DFT-HSE06 run on zinc-blende gallium arsenide (space group F4̄3m), V_Ga defect, charge 0, spin 3/2, about C3v symmetry, nucleus: As with 3 Ga at 2.45 to 2.46 Å, 3.85 Å from the atom with the most spin, mean of 3 alike (remark: the isotropic part lacks core polarization; in a test radical the isotropic part was over 25% off the all-electron value) finished: A_iso(⁷⁵As) = 136 MHz, b(⁷⁵As) (anisotropic hf term, A∥ = a + 2b) = 44.3 MHz